Calculated properties

## O vacancy with 2 H atoms added near the interface between Al2O3 and Al0.25Ga0.75N(0001), 0.8 Å inside the a-Al2O3 layer, measured from interface 1 with the Ga-face (0001) of Al0.25Ga0.75N
r2SCAN results
remark: one site in one model; shallow levels aren't counted; the passivant doesn't stay bonded at the defect; includes a wider rearrangement of the stack; its depth differs with its charge
equilibrium charge state with EF = E_VBM of Al0.25Ga0.75N: 4 e
stable defect charge state at EF = EC of Al0.25Ga0.75N: 0.00 e

## interstitial H near the SiO2/Al0.25Ga0.75N interfaces on both polar faces, 1.0 Å inside a-SiO2, from interface 1, the metal face (0001) of Al0.25Ga0.75N against SiO2, bonded to 1 O in the +1 charge state and to 1 Ga in the -1 state
HSE06 results
remark: one site in one model; shallow levels aren't counted
equilibrium charge state with EF = E_VBM of Al0.25Ga0.75N: 1 e
stable defect charge state at EF = EC of Al0.25Ga0.75N: -1 e

## Ge substituted for the threefold-coordinated Al of a dangling bond backed by three N, near the interface of Si3N4 with the polar faces of Al0.25Ga0.75N, Al0.25Ga0.75N side of interface 1 with Si3N4 (Al0.25Ga0.75N(0001), metal polarity), distance 0.7 Å
r2SCAN results
remark: one site in one model; shallow levels aren't counted; the defect moves or rebonds away from this site
equilibrium charge state with EF = E_VBM of Al0.25Ga0.75N: 2 e
stable defect charge state at EF = EC of Al0.25Ga0.75N: 0.00 e